First-principles data

With r2SCAN, we obtain for the recoil ejection of Cl from the surface of slab of Si(100)-(2×1) with each dimer atom capped by one H and HCl subsequently added at an areal density of 0.8 nm⁻² (kick along the outward normal to the Cl atom, which has 1 Cl-Si bond to the surface and is outermost, 1.18 nm² cell at 0 K) (remark: this method missed its lab check on differences between elements' cohesive energies) a frozen-atom removal energy (to take neutral Cl far away with every atom frozen) of 4.14 eV.